- LiCuGa2Se4 in #121: r²SCAN reciprocal of the direction-averaged inverse hole effective mass 0.465 m_0
- ordered Mo0.75W0.25O3 in #1: PBEsol (remark: doubtful) reciprocal of the direction-averaged inverse hole effective mass 1.734 m_0
- Y3Sc2InN6 in P2/m: PBEsol reciprocal of the direction-averaged inverse hole effective mass 0.377 m_0, isotropic shear modulus μ (Hill approximation) 121.6 GPa, Young's modulus (Voigt–Reuss–Hill average) 297.5 GPa, max. Γ phonon freq. (computed cell) 620.7 cm-1, mixing energy relative to Sc5InN6 and Y5InN6 in the P2/m structure 55.97 meV atom⁻¹, VRH Poisson's ratio 0.223
- InGaSSe2 in #9: PBEsol (remark: doubtful) reciprocal of the direction-averaged inverse hole effective mass 1.068 m_0
- HfSnPtSe3S3 in #1: vdW-DF reciprocal of the direction-averaged inverse hole effective mass 0.488 m_0
- Na2AgTlBr2Cl4 in #1: r²SCAN reciprocal of the direction-averaged inverse hole effective mass 1.445 m_0, max. Γ phonon freq. (computed cell) 213.6 cm-1, mixing energy relative to Na2AgTlCl6 and Na2AgTlBr6 in the R3 structure 2.688 meV atom⁻¹
- HgHfO3 in #167: vdW-DF2 reciprocal of the direction-averaged inverse hole effective mass 3.643 m_0, isotropic shear modulus μ (Hill approximation) 72.04 GPa, Young's modulus (Voigt–Reuss–Hill average) 187.7 GPa, max. Γ phonon freq. (computed cell) 722.7 cm-1, VRH Poisson's ratio 0.303, vL (polycrystal) 5.029 km s⁻¹
- ordered CaTe0.25Se0.75 in #166: PBEsol reciprocal of the direction-averaged inverse hole effective mass 0.426 m_0, isotropic shear modulus μ (Hill approximation) 32.09 GPa, Young's modulus (Voigt–Reuss–Hill average) 78.95 GPa, single-crystal elastic constant C11 88.91 GPa, single-crystal elastic constant C12 24.94 GPa